Crystal & Case & Functional & Remark & avg. bond length (stretching bonds) [angstrom] & Cartesian interatomic force constant along the bond [eV/Å²] \\
\hline
α-cristobalite SiO$_2$(101) slab bearing 4.9 single silanols (≡Si-OH) per square nanometer of surface & band of the antisymmetric N-C stretch of CH3 bonded to N (the higher in wavenumber of 2 such; 2 modes per cell) at the reacting site after the step O-H* + HfCp(NMe2)3 → O-Hf(NMe2)3* + CpH, supercell cross-section 1.6 nm² & r²SCAN+rVV10 & the product may have lower forms & 1.450 & 20.4 \\